Q: What does DD-PBE0 on HSE06 geometries give for the N(O)–H(i) center in cassiterite (tin(IV) oxide) (charge +1, spin 1/2, about Cs symmetry, nucleus: Sn with 5 O at 2.02 to 2.24 Å and 1 N at 2.10 Å, 2.1 Å from the atom with the most spin, mean of 2 alike) (remark: a lower, rearranged state exists; the isotropic part lacks core polarization)?
A: The a_iso(¹¹⁹Sn) is 403 MHz and the axial component b of the tin-119 hyperfine tensor (A∥ = A_iso + 2b) is 10.0 MHz.